Computed values

crystal & system & functional & remark & isotropic hyperfine parameter a for ⁴⁷Ti [MHz] & A$_{dip}$(⁴⁷Ti) (A∥ = A$_{iso}$ + 2A_dip) [MHz] \\
\hline
anatase (titanium dioxide) & substitutional nickel on the titanium site, charge -2, spin 1, about D2d symmetry, nucleus: Ti with 6 O at 1.86 to 2.03 Å, 2.99 Å from the atom with the most spin, mean of 4 alike & r²SCAN on HSE06 geometries & hardly checked against measurements for such a metal; in a test radical the isotropic part was over 25% off the all-electron value & 0.47 & -0.17 \\